formula, symmetry, theory, result
CsAcTa₂O₇, P4/mmm, "r2SCAN for the defects, against the other code's G0W0 band edges", p-type doping limit above G0W0's valence-band top 1.84 eV
Mg₃ZnO₄, Pm3̄m, "r2SCAN for the defects, against the other code's G0W0 band edges", p-type doping limit above G0W0's valence-band top 0.32 eV; n-type doping limit below G0W0's conduction-band bottom 1.15 eV
LuAlO3, Pnma, "r2SCAN for the defects, against the other code's G0W0 band edges", p-type doping limit above G0W0's valence-band top 1.47 eV; n-type doping limit below G0W0's conduction-band bottom 2.40 eV
SrCaCdF₆, P4/nmm, "r2SCAN for the defects, against the other code's G0W0 band edges", p-type doping limit above G0W0's valence-band top 1.61 eV; n-type doping limit below G0W0's conduction-band bottom 0.91 eV
cubic potassium tantalum oxide, -, "r2SCAN for the defects, against the other code's G0W0 band edges", p-type doping limit above G0W0's valence-band top 1.13 eV; n-type doping limit below G0W0's conduction-band bottom -1.14 eV
CsRb₃InHf₂ZrSbO₁₂, P3m1, "r2SCAN for the defects, against the other code's G0W0 band edges", p-type doping limit above G0W0's valence-band top 2.68 eV; n-type doping limit below G0W0's conduction-band bottom 2.50 eV
TeO3, R-3c, "r2SCAN+rVV10 for the defects, against the other code's G0W0 band edges", p-type doping limit above G0W0's valence-band top 1.38 eV; n-type doping limit below G0W0's conduction-band bottom -1.95 eV